First-principles data

compound & symmetry & case & method & remark & result \\
\hline
Cs4TlAs3 & Pmm2 & - & DFT (PBEsol) & - & average DOS within approximately ±0.2 eV of the Fermi level 0.422 states/eV per atom \\
Cu2NiSn & P4/nmm, tetragonal & - & DFT (PBEsol) & - & B0 150 GPa \\
Ru3NiAl6 & Amm2 & - & HSE06 hybrid DFT & doubtful: it includes the strain energy of another functional's geometry & formation energy -0.80 eV per atom \\
RbSr2BiO5 & Immm & - & DFT (PBEsol) & - & average volume per atom 17.1 Å3/atom \\
Cu2BiAlSe4 & I-42m, tetragonal & - & HSE06 hybrid DFT & - & calculated direct band gap 1.495 eV \\
Cd3HgSeS3 & Amm2, orthorhombic & - & GW (G₀W₀@r2SCAN) & - & calculated band gap Eg 1.09 eV \\
Sb4Te3 & R-3m, rhombohedral & -4.5% [11-20] uniaxial strain, lateral dimensions fixed & DFT (PBEsol) & - & energy relative to the unstrained structure 17.91 meV per atom; uniaxial stress σ (positive in tension) -4.142 GPa \\
MgMo5Te8 & F-43m & - & MACE-MPA-0 (machine-learned potential) & - & lowest optical phonon frequency at Γ (imaginary shown as negative) 32.73 cm-1 \\
Au2PSe & R-3m, rhombohedral & - & PET-MAD-S 1.6 (machine-learned potential) & - & C44 41.25 GPa; VRH Poisson's ratio 0.415; aggregate compressional wave velocity VP 3.550 km/s; polycrystalline transverse sound velocity 1.349 km/s; Debye temperature from elastic constants 171.6 K \\
Zn4S2SeTe & Pm & - & HISS & - & calculated band gap Eg 2.04 eV \\
CoAg7 & I4/mmm, tetragonal & - & SevenNet-0 (machine-learned potential) & - & average volume per atom 17.3 Å3/atom \\
Cs3ReO4 & Imm2, orthorhombic & - & MACE-MPA-0+D3(BJ) (machine-learned potential) & - & average volume per atom 24.8 Å3/atom \\
TiMnFePt & Pmmm, orthorhombic & uniaxial [001] strain of +1.2% & CHGNet 0.3.0 (machine-learned potential) & - & average volume per atom 13.8 Å3/atom \\
Mg3Pd4Ga2 & P-3m1, trigonal & - & HSE12 & - & average DOS within approximately ±0.2 eV of the Fermi level 0.276 states/eV per atom \\
CaIn2Te4 & I422, tetragonal & - & DFT-LDA & doubtful: it includes the strain energy of another functional's geometry & formation energy -0.60 eV per atom \\
CsAlS2 & Immm, orthorhombic & under 8 GPa pressure & HSE06 hybrid DFT & - & calculated direct band gap 4.508 eV \\